Calculated properties

Crystal	Space group	Case	Theory	Remark	Result	experiment
IrCu3 intermetallic	R-3m, No. 166	-	MACE-MPA-0 (machine-learned potential)	-	shear modulus (Hill average) 65.12 GPa; Young's modulus (Hill average) 173.4 GPa; elastic constant C11 305.7 GPa; elastic constant C12 149.1 GPa; elastic constant C13 96.31 GPa; elastic constant C33 263.8 GPa	-
Bi2Sb2TeSe5	-	sheet	HSE06@PBE	-	ionization energy 5.86 eV	-
La2Nb2O5S2	I4/mmm	-	r2SCAN	-	density of states within about 0.4 eV of the Fermi level 0.363 states/eV per atom	-
KLaSSe	R3m, No. 160	(11-20) surface plane, 6.5 Å film	PBEsol	-	calculated band gap 1.80 eV	-
SrPdNiAl5	Imm2	(010) surface, 10.8 Å film	r2SCAN+rVV10	-	calculated band gap 0.00 eV	-
Al2BAs3	Imm2, No. 44	V_B (q = 0) defect, 30-atom cell, from the pure elements	PBEsol	-	defect formation energy 1.48 eV	-
sodium lithium iodide Na4LiI5	Immm, No. 71	(001) surface plane, 11.2 Å film	r2SCAN	-	ionization energy 5.85 eV	-
La4YSe5	I4/mmm	Te substituting for Se (next to 6 La), 1 in 25	HSE06	-	density of states within about 0.4 eV of the Fermi level 0.435 states/eV per atom	-
PtTeSe4	C2/m, No. 12	P_Se defect (2-fold site), 1 in 24	rVV10	-	lattice constant a 12.30 Å; lattice constant b 3.898 Å; lattice constant c 7.114 Å; mean distance from the doped site to its 2 nearest neighbours 2.425 Å; change in volume per atom -0.581 %	-
CsNaCdO2	C2/c	-	SCAN+rVV10	-	hole mass (harmonic mean over directions) 1.557 m_e	-
4H(b)-TaSe2	-	Sn_Se defect (site 2 of 2), 1 in 24	MS-PBEl	-	density of states within about 0.4 eV of the Fermi level 0.522 states/eV per atom	-
potassium silver aluminum fluoride KAg2AlF6	R-3, No. 148	Pb_Al defect, 1 in 4	PBEsol	-	substitution energy 6.60 eV	-
Y6FeSn2 intermetallic	P-62m, No. 189	(10-10) surface plane, 13.9 Å film	r2SCAN	-	density of states within about 0.2 eV of the Fermi level 0.669 states/eV per atom; spin polarisation near the Fermi level -2.76 %; largest spin moment on one atom 2.496 μB	-
MnFe3PdNi	Pm	Au substituting for Pd, 1 in 6	HSE12s	-	density of states within about 0.4 eV of the Fermi level 0.206 states/eV per atom; spin polarisation near the Fermi level -11.54 %	-
BeZn5S3Se3	Cm, No. 8	Te_S defect (site 2 of 3), 1 in 9	PET-OMat-S (machine-learned potential)	-	substitution energy 0.95 eV	-
Ga2TeSe	Pnma	-	rVV10	-	bulk modulus 27 GPa	-
brownmillerite-type Ca2Al2O5	-	Y_Ca defect, 1 in 8	r2SCAN	doubtful: the result may have an error that comes from the set-up or the analysis	largest spin moment on one atom 0.065 μB	-
BaZrAs2O8	P-3, No. 147	Sn_As defect, 1 in 6	r2SCAN	-	lattice constant a 5.440 Å; lattice constant c 7.578 Å; mean distance from the doped site to its 4 nearest neighbours 1.946 Å; change in volume per atom 3.004 %	-
B3 ZnO	-	Hf_Zn defect, 1 in 16	HSE06	doubtful: the moment doesn't fit the electron count, so bands are partly filled on this k-mesh	calculated widest gap near the Fermi level 1.747 eV; calculated gap between filled and empty levels 0.000 eV; net spin moment of the cell 1.25 μB; largest spin moment on one atom 0.028 μB	undoped ZnO (zinc blende, F-43m): band gap = 3.27 eV
magnesium cadmium zinc oxide MgCdZnO3	C2/m, No. 12	In_Cd defect, 12.5% In	r2SCAN	-	lattice constant a 13.87 Å; lattice constant b 3.095 Å; lattice constant c 6.251 Å; mean distance from the doped site to its 6 nearest neighbours 2.199 Å; change in volume per atom 0.853 %	-
Ca2Sc2Sb2P	I4/mmm, No. 139	(100) surface plane, 12.1 Å film	r2SCAN	-	work function 3.25 eV	-
barium silver nitride Ba4Ag2N	-	film with its surfaces parallel to the (010) planes, about 12 Å thick (on the ordered crystal's own axes)	GAM	-	work function 2.31 eV	-
AgCrO3F	C2/m, No. 12	atomically thin sheet, 2 layers	r2SCAN+D3(BJ)	-	hole mass (harmonic mean over directions) 2.292 m_e	-
CdZn2Se2Te	P3m1, No. 156	V_Cd (q = 0) defect, 24-atom cell, from the pure elements	LDA	doubtful: it includes the strain energy of another functional's geometry	defect formation energy 2.85 eV	-